Simulation summary

Q: What does HSE06 (relaxed in HSE06) give for an O vacancy holding one H in amorphous InGaZnO4 (cooled at 3 K/ps) (mean over sites) (remark: a learned potential made the glass; not checked against measurements; the RPA puts such levels lower in energy; leaves out sites that trap nothing, so probably too deep for the whole film; some of its traps are shallow in r2SCAN, and may ionise in a larger cell)?
A: The trap depth Ec − Et (−1/+1) is -0.70 eV and the (+1/-1) charge transition level below the conduction band minimum, after any downhill hop in each charge state is -0.82 eV.